2H-SiC ((112̄0) biaxial strain, ε = +2.4%) was studied in DFT (r2SCAN), where its E_strain equals 20.80 meV atom⁻¹ and its direction-averaged in-plane stress σip (positive for tension) equals 12.94 GPa. Within mBEEF, Sr₂Ru₄Si₂AsP (Amm2) (-3% [010] uniaxial strain) (remark: doubtful) is found to have an E_strain of 13.67 meV atom⁻¹. Within PET-OMAD-S (machine-learned potential), PbCd₂SeTe₂ (Cm) (+1.5% uniaxial deformation along [010], cell otherwise fixed) is found to have an E_strain of 1.213 meV atom⁻¹ and a stress along the uniaxial loading direction (positive for tension) of 0.724 GPa. ScAgCd₂ (Fm3̄m) ((111) in-plane biaxial strain of +1.6%, no out-of-plane cell relaxation) was studied in SevenNet-l3i5 (machine-learned potential), where its E_strain equals 4.749 meV atom⁻¹ and its direction-averaged in-plane stress σip (positive for tension) equals 2.231 GPa. Mg₅S₃SeTe (Imm2) (shear strain of +4.5% between the [100] and [010] directions) was studied in vdW-DF-cx, where its E_strain equals 1.694 meV atom⁻¹ and its shear stress component equals 0.476 GPa. CdHgZn2Te4 (Cm) (+2% uniaxial strain along [100], other dimensions held) was studied in DFT-PBEsol, where its E_strain equals 2.960 meV atom⁻¹ and its stress along the uniaxial loading direction (positive for tension) equals 1.515 GPa. Within DFT (r2SCAN), CdSiF₆ (R3̄) ((101̄0) biaxial strain, ε = -1%) is found to have an E_strain of 0.559 meV atom⁻¹ and a direction-averaged in-plane stress σip (positive for tension) of -0.722 GPa. RbAg3Te2 (P-3m1) (+1.6% biaxial strain in the (0001) plane) was studied in MACE-MPA-0 (machine-learned potential) (remark: doubtful: it relaxed to a cell whose proportions differ from the given one's by over 8%), where its E_strain equals 1.166 meV atom⁻¹ and its direction-averaged in-plane stress σip (positive for tension) equals 0.295 GPa.